{"formula": "an extra Zn atom in amorphous Ti42Si8N50", "case": "relaxed from the largest voids, mean over sites", "xc": "DFT-r2SCAN", "remark": "a learned potential made the glass", "Bader charge of Zn (at the easiest hop's saddle) [e]": 0.82, "Bader volume of Zn (at the easiest hop's saddle) [Å³]": 11.2, "magnetic moment of Zn (at the easiest hop's saddle) [μB]": 0, "distance from Zn to its nearest atom (at the easiest hop's saddle) [Å]": 2.00}
{"formula": "amorphous Ta2O5 with 4.7 OH per nm²", "case": "O atom (in C6H15O3Ti; bonded to H and Ti; accepting an H bond from O, donating an H bond to O) of the adsorbed product of the step O-Ti(OiPr)3* + H2O → O-Ti(OH)(OiPr)2* + iPrOH (earlier: Ti(OiPr)4 binds at O-H and loses OiPr as iPrOH), coverage 0.79 per nm²", "xc": "r2SCAN ΔSCF on r2SCAN+rVV10 geometries", "remark": "not checked against measurements; one small patch, and a learned potential made the glass; the surface is metastable, as it has a lower form; the product may have lower forms", "core-level O 1s binding-energy shift (relative to O bonded to 2 H in gaseous H2O) [eV]": -4.51, "initial-state part of the O 1s shift (relative to O bonded to 2 H in gaseous H2O) [eV]": -0.76, "final-state (screening) part of the O 1s shift (relative to O bonded to 2 H in gaseous H2O) [eV]": -3.75}
{"formula": "scandium interstitial in amorphous La2O3", "case": "in charge state +3, mean value across supercells", "xc": "DD-PBE0 on r2SCAN geometries", "remark": "not checked against measurements; a learned potential made the glass; a saddle is unconfirmed; a lower path may be missing; the glass settles at the lowest site, which raises the barrier", "barrier to migrate 10 Å from its lowest site [eV]": 8.53}
{"formula": "wurtzite-type AlN with indium substituted on 16.7% and gadolinium on 16.7% of the cation sites", "case": "cell relaxed to zero stress, single Al32In8Gd8N48 SQS, all units switched together via the layered hexagonal phase", "xc": "r2SCAN+rVV10", "remark": "4f levels left out", "volume per cation site (at the transition state) [Å³]": 23.83, "c/a ratio (at the transition state)": 1.310, "computed band gap (at the transition state) [eV]": 1.9}
{"formula": "amorphous ternary oxide containing indium and gallium in a mole ratio of 2 to 1", "case": "O atom (bonded to 2 In and 1 Ga; 3.48 Å from the defect) at an O vacancy holding one H (charge +1; as H on metal; the missing O was bonded to 2 In and 1 Ga; nearest metals Ga at 2.0 Å, In at 2.1 Å, In at 2.2 Å, In at 3.4 Å and In at 3.6 Å)", "xc": "HSE06 on r2SCAN geometries", "remark": "such values missed their lab check; a learned potential made the glass; includes a lasting rearrangement of the glass", "quadrupole coupling C_Q of ¹⁷O [MHz]": 4.83}
{"formula": "acac release from surface-bound AlH2(acac) on Al-terminated NiAl(100), with both fragments remaining adsorbed", "case": "acac: acetylacetonate", "xc": "rev-vdW-DF2", "remark": "this method puts whole depositions too far uphill; a bond is so stretched that an adsorbate may be little more than its pieces", "reaction energy (each species adsorbed separately) [eV]": 0.18}
{"formula": "4H-SiC", "case": "Sc–Sc complex (Sc_Si–Sc_Si), 4H polytype, charge -1, spin 1/2, on the quasi-cubic site of Si and the quasi-cubic site of Si, about C1 symmetry, nucleus: C with 4 Si at 1.87 to 1.90 Å, 2.85 Å from the atom with the most spin", "xc": "r2SCAN on HSE06 geometries", "remark": "in a test radical the isotropic part was over 25% off the all-electron value", "isotropic ¹³C hyperfine coupling a [MHz]": 17.4, "axial ¹³C hyperfine coupling b (A∥ = a + 2b) [MHz]": 7.50}
{"formula": "rutile TiO2", "sg": "P42/mnm, #136", "case": "Al–H complex (Al_Ti–H_i), charge 0, C1 symmetry, local vibrational mode: the highest of 2, mainly a stretch of O-H", "xc": "DFT-r2SCAN", "remark": "the perfect host has unstable modes in r2SCAN", "share of the mode's kinetic energy (on the defect's H)": 0.94, "share of the mode's kinetic energy (on an O 0.98 Å from the defect's H)": 0.06, "angle of the motion from the c axis (for the defect's H) [degrees]": 89}
{"formula": "bare tetragonal SrTiO3(001), SrO-ended", "case": "ordered monolayer of the thiol C18H38S (R-SH → RS* + H*, R = octadecyl, H* on a surface anion), packing density 3.3 molecules/nm², 1 per supercell", "xc": "rev-vdW-DF2", "remark": "not checked against measurements", "reaction energy per molecule (from the uncoated surface and the gas, negative if favourable) [eV]": -2.76, "reaction energy per area (from the uncoated surface and the gas, negative if favourable) [eV/nm²]": -9.1}
{"formula": "[WOF4(H2O)]- in aqueous media", "case": "spin-1/2, in a distorted octahedral environment", "xc": "ωB97M-V/SMD//B3LYP-D4 with no outer waters", "intrinsic atomic orbital charge on W [e]": 2.04, "mean intrinsic atomic orbital charge per F ligand [e]": -0.62, "intrinsic atomic orbital charge on the oxo ligand [e]": -0.68, "intrinsic atomic orbital charge on the water ligand [e]": 0.12, "intrinsic atomic orbital charge on the most positive H [e]": 0.434, "spin population on W": 0.92}
{"formula": "homogeneous gas-phase protolytic reaction between RuCl3F and HF producing RuCl2F2 and HCl", "xc": "ωB97X-D3(BJ)", "H-F distance (reacting bond in the second reactant) [Å]": 0.93, "H-F Mayer bond order (reacting bond in the second reactant)": 0.97}
{"formula": "interstitial Ag impurity in hydrogenated silicon carbonitride dielectric (amorphous SiCN:H, [H] = 39 at.%)", "case": "Fermi energy at midgap", "xc": "r2SCAN+rVV10 on r2SCAN geometries", "remark": "not checked against measurements; the glass is a bond-switching model; no lower charge was tried", "most stable charge state [e]": -1}
{"formula": "bare bixbyite In2O3(111)", "case": "O atom (bonded to H and C; donating an H bond to O) of intact adsorbed acetic acid, coverage 0.56 per nm²", "xc": "r2SCAN+rVV10", "remark": "at best metastable, as a reacted form is lower", "bond length O-H [Å]": 0.97, "bond length O-C [Å]": 1.40, "hydrogen-bond length from H to its acceptor (donated to O) [Å]": 2.18, "height above the adsorbate-free surface's top heavy atom [Å]": 1.8}
{"formula": "ZrSiO4", "sg": "I41/amd", "case": "vacancy of Si, net spin 1 μB at charge -1 and 0 μB at charge -2, in a metastable form at charge -2", "xc": "DFT-HSE06", "remark": "one charge is never the lowest (negative U)", "transition level above valence band (-1/-2) [eV]": 3.76, "transition level below conduction band (-1/-2) [eV]": 2.70}
{"formula": "β-Si3N4", "sg": "P63/m, #176", "case": "B–Si complex (B_Si–Si_N), on N bonded to 3 Si at 1.73 Å on average, magnetization 1 μB per cell at charge +1 and 0 μB per cell at charge 0", "xc": "HISS", "remark": "the same atoms are lower as another defect; such values missed their lab check", "vertical emission energy if radiative (electron capture at charge +1) [eV]": 3.29, "vertical photoionization energy (electron release from charge 0) [eV]": 5.55, "vertical emission energy if radiative (hole capture at charge 0) [eV]": 1.07, "vertical photoionization energy (hole release from charge +1) [eV]": 3.34}
{"formula": "amorphous ternary oxide containing indium and gallium in a mole ratio of 3 to 1", "case": "O atom (bonded to 3 In at 2.04 to 2.09 Å), quenched structure 6, no defects", "xc": "DFT-r2SCAN", "remark": "such values missed their lab check; a learned potential made the glass", "quadrupole coupling C_Q of ¹⁷O [MHz]": 4.33, "field-gradient asymmetry η": 0.31}
{"formula": "Os2Al3", "sg": "I4/mmm, #139", "xc": "DFT-r2SCAN", "remark": "not checked against measurements", "bulk ballistic conductance per area at 300 K (along [1-1-1]) [×10¹⁵ S/m²]": 0.300}
{"formula": "pristine AlN (10-10) facet", "case": "surface Al atom (bonded to 3 N, and to Si of the adsorbate; 0.1 Å above the adsorbate-free surface's top heavy atom) beside the adsorbed product of the step Si2Cl6 → SiCl3* + SiCl3* (SiCl3 = trichlorosilyl), adsorbate coverage of 1.08 per nm²", "xc": "HSE06 ΔSCF on r2SCAN+rVV10 geometries", "remark": "its lab check passed, but had no case like this; the product may have lower forms", "core-level Al 2p3/2 binding-energy shift (relative to the substrate's own line) [eV]": 1.34}
{"formula": "polar orthorhombic (Pca21) Hf0.5Zr0.5O2 with uncompensated vacancies on 1.56% of the O sites", "case": "(111) film at -2% biaxial strain, one quasi-random Hf16Zr16O63 cell, uniform polarization reversal with the polar and spacer layers swapping roles", "xc": "DFT-r2SCAN", "remark": "the same calculation in r2SCAN+rVV10 missed its lab check; real films switch at far lower fields", "intrinsic coercive field from the path's steepest slope (forward) [MV/cm]": 10.2, "intrinsic coercive field from the path's steepest slope (backward) [MV/cm]": 7.7}
{"formula": "a-InGaZnO4 (low density, 5.53 g/cc)", "case": "In atom (with a share of the trapped electrons; neighbours O at 2.12, 2.18, 2.25 and 2.41 Å; nearest metal In at 2.84 Å; 1.97 Å from the defect) at an O vacancy with one H 2.5 Å away (charge -1; as H on metal; the missing O was bonded to 4 In; the metals nearest to the vacant site are In at 1.9 Å, In at 2.0 Å, In at 2.5 Å, In at 2.7 Å and Ga at 3.6 Å)", "xc": "DFT-r2SCAN", "remark": "not checked against measurements; a learned potential made the glass; metals trap two of the electrons, and in HSE06 such forms are almost never as stable as charge +1; includes a lasting rearrangement of the glass; without the cell's charged background, about 0.2 eV higher per unit of positive charge; with the core hole its sign may differ", "initial-state In 1s binding-energy shift (relative to its element's mean in the defect-free film) [eV]": 0.18, "initial-state In 1s binding-energy shift (relative to the same atom without the defect) [eV]": -0.04}
{"formula": "HfSiO4", "sg": "I41/amd, #141", "case": "Y–H complex (Y_Hf–H_i), charge -1, spin 1/2, about C1 symmetry, nucleus: H with 2 Si at 1.87 to 1.97 Å, 4 O at 1.90 to 2.11 Å and 1 Y at 2.71 Å, part of the defect and with the most spin", "xc": "DFT-HSE06", "remark": "this charge is never the stable one", "principal ¹H hyperfine value (smallest in size) [MHz]": 1224, "principal ¹H hyperfine value (middle in size) [MHz]": 1233, "principal ¹H hyperfine value (largest in size) [MHz]": 1242}
{"formula": "P63mc ZnO containing 1.2×10²¹ cm⁻³ of Ge_Zn substitutional defects (2.78% of Zn sites)", "case": "neutral dopant in a 3m configuration, repeated periodically, cell clamped at the dopant-free r2SCAN lattice, SO coupling ignored", "xc": "HSE06 on r2SCAN geometries", "remark": "not checked against measurements; another form is close in energy, and other methods may prefer it; the Fermi level is uncertain", "Fermi level above the conduction band edge [eV]": 1.752}
{"formula": "TiSi2(131) surface step CH3I(ad) → CH3(ad) + I(ad) (Strukturbericht C54, Si/Ti-terminated, cell edges a < b < c)", "xc": "rev-vdW-DF2", "remark": "not checked against measurements", "reaction energy (each species adsorbed separately) [eV]": -1.51}
{"formula": "monoclinic HfO2", "sg": "P21/c", "case": "Rh on Hf's site, charge +2, spin 3/2, about C1 symmetry, nucleus: O with 1 Rh at 1.85 Å and 2 Hf at 2.25 to 2.45 Å, 1.85 Å from the atom with the most spin", "xc": "DFT-HSE06", "remark": "a lower, rearranged state exists", "net p spin on the atom (in its PAW sphere) [electrons]": 0.398}